| crystal | system | functional | remark | result |
|---|---|---|---|---|
| decomposition of chemisorbed or physisorbed CH2CC to surface-bound CHCC and H on Ni/Si-terminated NiSi(111) | - | optB88-vdW//rev-vdW-DF2 | the same calculation in rev-vdW-DF2 missed its lab check | activation barrier from the adsorbed reactant 0.89 eV |
| CH3N(CH3)CH2C(CH2)O* -> CH3N(CH3)CHC(CH2)O* + H* on δ-Ni2Si(100) with Ni termination, in the b < a < c setting | - | optB88-vdW//rev-vdW-DF2 | the same calculation in rev-vdW-DF2 missed its lab check | activation barrier from the adsorbed reactant 1.20 eV |
| the reaction Al(N(CH3)3)* → Al* + N(CH3)3* on Al/Rh-terminated RhAl(110) | - | r²SCAN+rVV10//rev-vdW-DF2 | the same calculation in rev-vdW-DF2 missed its lab check | activation barrier from the adsorbed reactant 1.30 eV |
| surface reaction CH3NC(CH3)NC_ads → CH3CNCH3_ads + CN_ads at the Al/Ni-terminated (110) surface of NiAl | - | rev-vdW-DF2 | this method missed its lab check | activation barrier from the adsorbed reactant 0.74 eV |
| reaction Al(CH3CH(CH2)CH3)(hfac)* → Al(CH3CH(CH2)CH3)* + hfac* on Al-terminated θ-CuAl2(001) | hfac: hexafluoroacetylacetonate | rev-vdW-DF2 | this method missed its lab check; the barrier may be too low, as DFT didn't follow the whole path | activation barrier from the adsorbed reactant 1.31 eV |
| the reaction Si2H6* → 2 SiH3* on Si-terminated ZrSi2(021) (axes c < a < b) | - | r²SCAN+rVV10//rev-vdW-DF2 | the same calculation in rev-vdW-DF2 missed its lab check; a pose with a barely broken bond is lower; DFT didn't follow the whole path | activation barrier from the adsorbed reactant 0.12 eV |
| CN_ad → Cad + N_ad on the (110) surface of W | - | rev-vdW-DF2 | this method missed its lab check | activation barrier from the adsorbed reactant 1.50 eV |
| the reaction IrF* → Ir* + F* on Ir(111) precovered with 3.9 C per nm² | 1.03 nm² cell | optB88-vdW//rev-vdW-DF2 | the same calculation in rev-vdW-DF2 missed its lab check on clean surfaces' barriers; the saddle has no imaginary mode on a rigid slab; the layer rearranges into a higher form than its reference, and a lower one may exist; the search may have missed a lower arrangement of the layer | activation barrier from the adsorbed reactant 1.66 eV; reverse activation barrier from the separately adsorbed products 0.31 eV; energy of the transition state less that on the clean surface, both relative to the gas 0.31 eV |
| surface reaction Mo(HF)(NH)F3(ads) → Mo(NH)F3(ads) + HF(ads) on Mo/N-terminated β-Mo2N(001) | - | optB88-vdW//rev-vdW-DF2 | the same calculation in rev-vdW-DF2 missed its lab check | activation barrier from the adsorbed reactant 0.10 eV |
| *CH2CH → *C2H2 + *H on NbSi2(10-12) (Si-terminated) | - | r²SCAN+rVV10//rev-vdW-DF2 | the same calculation in rev-vdW-DF2 missed its lab check; the barrier may be far too high, as the path may not begin at the reactant's lowest pose | activation barrier from the adsorbed reactant 0.79 eV |
| *CH2C(CH)OH → *CH2C(CH)O + *H over Ru(0001) | - | r²SCAN+rVV10//rev-vdW-DF2 | the same calculation in rev-vdW-DF2 missed its lab check | activation barrier from the adsorbed reactant 0.66 eV |
| fragmentation of surface-bound Al(N(CH3)2)(CH3) into Al(CH3) and N(CH3)2 adsorbates on the aluminum-terminated (110) facet of Al3Ta | - | rev-vdW-DF2 | this method missed its lab check | activation barrier from the adsorbed reactant 0.95 eV |
| the reaction C2H5* → C2H4* + H* on N/Ti-terminated TiN(100) | - | rev-vdW-DF2 | this method missed its lab check | activation barrier from the adsorbed reactant 1.22 eV |
| the reaction cyclo[CH(SiI2)CHCHCHCH]* → (Cp)* + SiI2* on Ru/Si-terminated CsCl-type RuSi(110) | - | RPBE//rev-vdW-DF2 | - | activation barrier from the adsorbed reactant 0.78 eV |
| the reaction cyclo[C(CH2CH3)(O)CHCHCHCH]* → (EtCp)* + O* on Mo(110) | - | rev-vdW-DF2 | this method missed its lab check | activation barrier from the adsorbed reactant 0.25 eV |
| reaction Al(iPr-amd)(CH3)* → Al(iPr-amd)* + CH3* on Cu(111) | iPr-amd: N,N'-diisopropylacetamidinate | optB88-vdW//rev-vdW-DF2 | the same calculation in rev-vdW-DF2 missed its lab check | activation barrier from the adsorbed reactant 0.75 eV |